Rb2K3AgO2Te (space group Pmm2, no. 25), biaxial ε_∥ = +3%, (100) plane by r2SCAN+D4 (remark: without LO-TO splitting) -> highest optical phonon frequency at Γ 509 cm⁻¹
TaNb3V4Al4 (space group Pmm2), -0.5% biaxial strain in the (001) plane by PET-MAD-S 1.6 (machine-learned potential) (remark: without LO-TO splitting) -> highest optical phonon frequency at Γ 521 cm⁻¹